Computed values

r²SCAN run on BeMn2 [I4/mcm, no. 140], (101) surface plane finished: surface energy per unit area = 2.2 J m⁻²
r²SCAN run on Fe9Si [I4_1/a, no. 88], (310) surface plane finished: surface energy per unit area = 2.5 J m⁻²